non-crystalline InGaZnO4 formed by cooling at 270 kelvin per picosecond, In atom (with a share of the trapped electrons; neighbours O at 2.14, 2.24, 2.25 and 2.48 Å; nearest metal In at 2.86 Å; 1.78 Å from the defect) at an O vacancy holding one H (charge -1; as H on metal; the missing O was bonded to 2 In and 1 Ga; nearest metals In at 1.8 Å, Ga at 2.1 Å, In at 2.4 Å, In at 3.5 Å and Ga at 3.5 Å) / HSE06 on r2SCAN geometries (remark: such values missed their lab check, which had only other elements; a learned potential made the glass; it may ionize in a larger cell; metals trap two of the electrons, and in HSE06 such forms are almost never as stable as charge +1) / nuclear quadrupole interaction constant C_Q(¹¹⁵In): 310 MHz / quadrupole asymmetry parameter η: 0.78